{"formula": "Si(OSiH3)(OH)2-OH + NH4⁺/F⁻ (aqueous Si–O cleavage, SiO2 cluster model)", "case": "3 additional explicit water molecules, 1 M preassociated etchant, associative pathway", "xc": "ωB97M-V/C-PCM//B3LYP-D4", "remark": "this method missed its lab check", "G_rel of the reactant complex (RC) at 25 °C, with the infinitely separated reactants set to zero [kJ mol⁻¹]": 8.5, "Gibbs energy of activation Δ‡G for TS1 measured from the isolated reactants (formation of the Si-F bond, 25 °C) [kJ mol⁻¹]": 39.8, "free energy of intermediate 1 (adduct) at 25 °C with respect to the separated reactants [kJ mol⁻¹]": 16.5, "relative Gibbs energy of TS2 (2 H transfers, 25 °C, separated reactants = 0) [kJ mol⁻¹]": 48.7, "second-intermediate free energy referenced to the free reactants (adduct, 25 °C) [kJ mol⁻¹]": 44.5, "Gibbs energy ΔG at 25 °C of transition state 3 (silicon–oxygen bond cleavage accompanied by hydrogen transfer) referenced to infinitely separated reactants [kJ mol⁻¹]": 47.1}
{"formula": "SiCl2OCH3 adsorbed on the Si-terminated HfSi(210) surface (b < c < a)", "xc": "optB88-vdW//rev-vdW-DF2", "remark": "the same calculation in rev-vdW-DF2 missed its lab check", "formation energy with respect to gaseous CH4, H2O, SiH4, HCl and H2 [eV]": -3.52}
{"formula": "bare (0001) face of hexagonal-phase La2O3", "case": "etch step *OH + *OH → *O + H2O(g) (H2O forming from OH and a neighbouring OH; once the site has reacted with 2 HBr), in-plane cell area of 1.20 nm²", "xc": "transition-state theory on RPBE//r2SCAN+rVV10", "remark": "not checked against measurements; the initial surface may have a lower form", "log10(k/s⁻¹) for barrier crossing at 25 °C": -7.5, "log10(k/s⁻¹) for barrier crossing at 250 °C": 1.1, "log10(k/s⁻¹) for barrier crossing at 600 °C": 5.5}
{"formula": "intermediate in the aqueous cleavage of the Si-H bond of SiH2(CH3)-H (a cluster model of hydrogen-rich SiC or SiCO) by F⁻", "case": "3 further explicit waters, etchant at 1 mol/L, associative path; at this point: adduct", "xc": "ωB97M-V/SMD//B3LYP-D4", "Wiberg bond order between the central Si and the leaving H": 0.76, "intrinsic atomic orbital partial charge on the central silicon atom [e]": 0.89, "IAO partial charge of the leaving hydrogen atom [e]": -0.31, "bond order (Wiberg) of the new Si–F linkage": 0.27}